First-principles data

1. tetragonal MgHf2Rh2 in P4/mbm: r2SCAN meta-GGA density of states at the Fermi level 0.59 per eV per atom
2. monoclinic K3Pb2NpSe6 in C2/m: r2SCAN+rVV10 density of states at the Fermi level 0.31 per eV per atom
3. Hf2Ni4AlSi3 in P-4m2: r2SCAN meta-GGA density of states at the Fermi level 0.48 per eV per atom
4. orthorhombic NdCrB4 in Pbam: r2SCAN meta-GGA density of states at the Fermi level 0.055 per eV per atom
5. cubic YMgIr4 in F-43m: r2SCAN meta-GGA density of states at the Fermi level 0.88 per eV per atom
6. orthorhombic Y3Co2Ge3 in Cmcm: r2SCAN meta-GGA density of states at the Fermi level 0.32 per eV per atom
7. rhombohedral Sc2InP in R-3m: r2SCAN meta-GGA density of states at the Fermi level 0.49 per eV per atom
8. orthorhombic Ir4Pt in Immm: r2SCAN meta-GGA density of states at the Fermi level 0.98 per eV per atom